1. tetragonal SrScSn (#129): PET-OMAD-S (machine-learned potential) E_form -0.62 eV/atom
2. monoclinic Pt2SSe3 (#6), isolated sheet, 1 layer thick: PET-MAD-S 1.6 (machine-learned potential) (remark: doubtful: it includes the strain energy of another functional's geometry) E_form -0.42 eV/atom
3. cubic CaMgAgGa (#216): r2SCAN+SOC (remark: doubtful: it includes the strain energy of another functional's geometry) E_form -0.29 eV/atom
4. hexagonal Y3RhPd2Ga3 (#189): MACE-MPA-0 (machine-learned potential) E_form -0.90 eV/atom
5. tetragonal TaV3Cr2Co2 (#107): DFT (PBEsol) E_form -0.10 eV/atom
6. hexagonal HfRhGe (#189): PET-OMat-S (machine-learned potential) E_form -0.87 eV/atom
7. tetragonal SrAg2Al2 (#139): DFT (PBEsol) E_form -0.26 eV/atom
8. orthorhombic CsKNiCl5 (#44): r2SCAN meta-GGA E_form -1.54 eV/atom
9. HfZr2Ni4Ge2Si2 (Immm): vdW-DF-C09 (remark: doubtful: it includes the strain energy of another functional's geometry) E_form -0.85 eV/atom
10. rhombohedral LiZrCuAu3 (#160): DFT (PBEsol) E_form -0.25 eV/atom
11. monoclinic Bi3SbS2Te4 (#6): DFT-LDA (remark: doubtful: it includes the strain energy of another functional's geometry) E_form -0.23 eV/atom
12. tetragonal YPt5Al2 (#139): HSE06 hybrid DFT (remark: doubtful: it includes the strain energy of another functional's geometry) E_form -1.26 eV/atom
13. orthorhombic CdHg2S3 (#36): PET-MAD-S 1.6 (machine-learned potential) E_form -0.43 eV/atom
14. monoclinic LaBiO4 (#15): HSE06 hybrid DFT E_form -2.03 eV/atom
15. triclinic In6HgTe4 (#2): DFT (PBEsol) E_form -0.16 eV/atom
16. Fe3Pt2Ni (C2/m): HSE06 hybrid DFT (remark: doubtful: it includes the strain energy of another functional's geometry) E_form -0.37 eV/atom
17. Ti2Ga5 (P4/mbm): HSE06 hybrid DFT (remark: doubtful: it includes the strain energy of another functional's geometry) E_form -0.42 eV/atom
18. monoclinic ZrTi5Pt4Ni2 (#6): MACE-MPA-0 (machine-learned potential) E_form -0.75 eV/atom
19. tetragonal Al2SiSe (#122): MS-PBEl E_form -0.32 eV/atom
20. monoclinic NbCrB8 (#12): r2SCAN meta-GGA E_form -0.12 eV/atom
21. triclinic MgBeGe2P3Sb (#1): r2SCAN meta-GGA E_form -0.21 eV/atom
22. trigonal Ru7Rh2Pt5 (#156): r2SCAN meta-GGA E_form 0.02 eV/atom
23. tetragonal Ti2WAl (#123): PET-MAD-S 1.6 (machine-learned potential) E_form -0.26 eV/atom
24. triclinic Mn2CuAs2O8 (#2): DFT (PBEsol) E_form -1.24 eV/atom
25. monoclinic RbAlSe2 (#15): PBEsol+D3 E_form -1.24 eV/atom
26. trigonal HgZn3STe3 (#156): SevenNet-0 (machine-learned potential) E_form -0.43 eV/atom
27. monoclinic HfTi5V2N4 (#6): rev-vdW-DF2 (remark: doubtful: it includes the strain energy of another functional's geometry) E_form -1.35 eV/atom
28. tetragonal Hf5In (#123): MS-B86bl (remark: doubtful: it includes the strain energy of another functional's geometry) E_form -0.07 eV/atom
29. MgCd4SeTe4 (Cm): r2SCAN meta-GGA E_form -0.69 eV/atom
30. tetragonal Ti4CrN4 (#87): SevenNet-l3i5 (machine-learned potential) E_form -1.43 eV/atom
31. tetragonal WRu3Si2 (#123): rev-vdW-DF2 (remark: doubtful: it includes the strain energy of another functional's geometry) E_form -0.37 eV/atom
32. monoclinic Rh2BiPS2 (#4): DFT (PBEsol) E_form -0.55 eV/atom